First-principles data

monoclinic (P21/c) ZrO2 with Al on 6.25% of the cation sites and compensating vacancies on 1.56% of the O sites, clamped to the polar phase's (001) plane at -1% biaxial strain, in its own lowest orientation, one quasi-random Zr30Al2O63 cell
functional: DFT-PBEsol
remark: not checked against measurements
computed electronic band gap (counting any defect levels): 3.57 eV

barium-doped Hf₀.₅Zr₀.₅O₂ in the polar Pca2_1 phase, Ba on 3.12% of cation sites with compensating V_O on 1.56% of O sites, (111) film, equibiaxial strain +2%, one SQS realization, cell contents Zr₁₆Hf₁₅BaO₆₃
functional: HSE06 on r²SCAN+rVV10 geometries
remark: not checked against measurements
computed electronic band gap (counting any defect levels): 5.37 eV

perovskite CaTiO3 with 2 La for Ca and 1 Ca vacancy in 8 formula units, lowest arrangement found, stress-free, space group Pmm2
functional: DFT (LDA)
remark: not checked against measurements
computed electronic band gap: 2.45 eV

rock salt Al0.67Sc0.33N with Mg on 8.33% of the cation sites and O on 8.33% of the anion sites, stress-free, one quasi-random Al28Sc16Mg4N44O4 cell
functional: HSE06 on r²SCAN+rVV10 geometries
remark: this method missed its lab check
computed electronic band gap (counting any defect levels): 2.70 eV

Sn-substituted Pbca ZrO₂ (antipolar orthorhombic), Sn/(all cations) = 12.5%, no applied stress, one SQS realization with cell contents Zr₂₈Sn₄O₆₄
functional: DFT (LDA)
remark: not checked against measurements
computed electronic band gap (counting any defect levels): 3.63 eV

wurtzite ZnO with 50% Ca on the cation sublattice, 0 GPa, one Zn₂₄Ca₂₄O₄₈ quasirandom supercell, lowest of the unconstrained ferroelectric switching paths found, 48 formula units
functional: HSE06 on r²SCAN+rVV10 geometries
computed electronic band gap (at the transition state): 3.47 eV

La-doped monoclinic Hf₀.₅Zr₀.₅O₂ (P21/c) with La on 6.25% of cation sites and charge-compensating vacancies on 1.56% of O sites, in-plane lattice fixed to the polar phase's (001) plane at +2% biaxial strain, most stable orientation of this phase, one Hf₁₅Zr₁₅La₂O₆₃ special quasirandom structure
functional: DFT-r2SCAN
remark: not checked against measurements
computed electronic band gap (counting any defect levels): 4.00 eV

wurtzite Al₀.₇₅Sc₀.₂₅N with 16.7% Gd on the cation sublattice, zero stress, single Al₂₈Sc₁₂Gd₈N₄₈ SQS, homogeneous polarization switching via the nonpolar h-BN-like phase
functional: HSE06 on r²SCAN+rVV10 geometries
remark: 4f levels left out
computed electronic band gap (at the transition state): 2.30 eV